Calculated properties

Calculations on PtTa2 (space group I4/mcm) with mBEEF yield a DOS near EF (about ±0.4 eV) of 0.688 states/eV per atom.

Calculations on CsTlSe2 (space group I4/mcm) with GGA-PBEsol yield a second-order elastic constant C33 of 61.89 GPa, a second-order elastic constant C44 of 8.04 GPa, a highest Γ-point phonon frequency of the simulation cell of 188.7 cm-1, a Poisson's ratio (Voigt–Reuss–Hill average) of 0.278, a polycrystalline longitudinal elastic wave velocity vl of 2.293 km s⁻¹ and a transverse elastic wave velocity in the polycrystal of 1.271 km s⁻¹.

With r2SCAN+rVV10, we obtain for NiIr3(110) surface (space group P4/mmm) (7.6-Å-thick slab) a workfunction of 5.57 eV.

With PBEsol+DMFT, we obtain for IrFe3(0001) surface (space group R-3m) (3.4-Å-thick slab) a largest long-lived d-shell local moment in the paramagnetic state of 2.759 Bohr magnetons and a largest instantaneous d-shell magnetic moment of 2.918 Bohr magnetons.

With r²SCAN, we obtain for ScLaC(010) surface (space group Pmmn) (9.2-Å-thick slab) a calculated band gap of 0.00 eV.

With r²SCAN, we obtain for Nb2TaN3 (space group P21/m) a unit cell dimension a of 2.962 Å, a lattice parameter b of 5.598 Å and a c lattice constant of 7.849 Å.

With r2SCAN+SOC, we obtain for SnNiCuAg (space group Ama2) a DOS near EF (about ±0.4 eV) of 0.413 states/eV per atom.

Calculations on the (101) surface of RaFAt (space group P4/nmm) (8.3 Å film) with HSE yield a mean nearest-neighbour distance of 2.925 Å, a height difference between the highest and lowest nuclei in the film of 6.529 Å and a min. internuclear distance of 2.556 Å.

Calculations on La4ZnAl2 (space group R-3m) with rev-vdW-DF2 yield a DOS near EF (about ±0.2 eV) of 1.015 states/eV per atom.

With r2SCAN+rVV10, we obtain for the (100) surface of AuCu2NiSn2 (space group C2/m) (6.5 Å film) (remark: doubtful) a DOS near EF (about ±0.2 eV) of 0.585 states/eV per atom.

With r²SCAN, we obtain for Cu2PSe4 (space group I-42m) a DOS near EF (about ±0.4 eV) of 0.657 states/eV per atom.

Calculations on V(In)^0 in In2Pd9Y (space group P4/mmm) (24 atoms per supercell) with r²SCAN yield a DOS near EF (about ±0.4 eV) of 0.783 states/eV per atom.

Calculations on Al substituting for As in a sheet of Co2AsTe2 (1 in 7) with r2SCAN+SOC (remark: doubtful: it includes the strain energy of another functional's geometry) yield a substitutional energy of 0.45 eV.

Calculations on CaPS3 (space group C2/m) with PET-MAD-S 1.6+D3(BJ) (machine-learned potential) (remark: without LO-TO splitting) yield a top zone-centre optical mode of 553 cm-1.

Calculations on a (100)-cut slab of Ag4Mg2Sr (~11 Å thick, indexed on the ordered crystal's axes, outermost Ag replaced by Zn) with vdW-DF2 yield a DOS near EF (about ±0.2 eV) of 0.378 states/eV per atom.

Calculations on Pt(La)^0 in NiPt3La2Si4 (space group P-4m2) (30 atoms per supercell) with r²SCAN yield a DOS near EF (about ±0.4 eV) of 0.465 states/eV per atom.

Calculations on Sn2Zn2Ca(100) surface (space group I4/mmm) (6.7-Å-thick slab) with r²SCAN yield a DOS near EF (about ±0.2 eV) of 0.510 states/eV per atom.

With GGA-PBEsol, we obtain for Pd(Rh) in PtRh2Mg (space group P4/mmm) (1 in every 16 substituted) a substitutional energy of -0.30 eV.

With r²SCAN, we obtain for VMoCr2N4 (space group P-6m2) a DOS near EF (about ±0.2 eV) of 0.443 states/eV per atom.

Calculations on Os6TiTa2Mg3 (space group Cmmm) with PET-MAD-S 1.6 (machine-learned potential) yield a transverse elastic wave velocity in the polycrystal of 2.496 km s⁻¹ and a θD from the mean sound velocity of 332.9 K.

With r²SCAN, we obtain for Zn(Mg)^0 in Zn2MgO3 (space group Pmn21) (relative to the pure elements, supercell of 48 atoms) an energy of formation of 2.40 eV.

Calculations on Ta(Hf) (6-fold site) in Hf5Si4 (space group P41212) (1 in every 20 substituted) with PET-MAD-S 1.6 (machine-learned potential) yield a substitutional energy of 0.15 eV.

With r²SCAN, we obtain for Sb substituting for Zn in Zn2HfO4 (space group C2/m) (1 in 10) a substitutional energy of 3.24 eV.

Calculations on N(O) in CuSO4 (space group P-42c) (1 in every 16 substituted) with r²SCAN (remark: doubtful: the cells may differ in a second way, such as a distortion that only some of them made, so their differences needn't come from the stated change) yield a DOS near EF (about ±0.4 eV) of 0.051 states/eV per atom and a spin polarization ratio near the Fermi energy of -45.72 %.

Calculations on V(Pb)^0 (site 1 of 2) in Pb2ScNaO6 (space group R3) (30 atoms per supercell) with LDA yield a total magnetic moment per cell of 4 Bohr magnetons and a maximum spin magnetic moment on a single atom of 1.062 Bohr magnetons.

Calculations on RuCo5Cu2 (space group Immm) with vdW-DF2 yield a DOS near EF (about ±0.4 eV) of 1.409 states/eV per atom, a spin polarization ratio near the Fermi energy of -42.96 % and a maximum spin magnetic moment on a single atom of 1.413 Bohr magnetons.

With r²SCAN, we obtain for a (100)-cut slab of Co3W (approximately 8 Å in thickness, {0001}-oriented with respect to the parent hexagonal axes) (remark: doubtful) a workfunction of 5.01 eV.

With r²SCAN, we obtain for Na(Sr) in Ag5Sr (space group F-43m) (1 in every 4 substituted) (remark: doubtful) a substitutional energy of 0.83 eV.

Calculations on Ni2CoSe4 (space group C2/m) with HSE yield a DOS near EF (about ±0.2 eV) of 0.420 states/eV per atom.

Calculations on SnCoTi4(101) surface (space group P4/mcc) (4.0-Å-thick slab) with r²SCAN yield a mean nearest-neighbour distance of 2.423 Å, a height difference between the highest and lowest nuclei in the film of 3.350 Å and a min. internuclear distance of 2.170 Å.

Calculations on SnHgCs2Te4(100) surface (space group I-42m) (13.5-Å-thick slab) with HSE yield a γ_surf of 0.14 J/m2.

With HSE, we obtain for ZrCu2SSeTe(001) surface (space group C2/m) (7.0-Å-thick slab) a mean nearest-neighbour distance of 2.429 Å, a height difference between the highest and lowest nuclei in the film of 5.663 Å and a min. internuclear distance of 2.359 Å.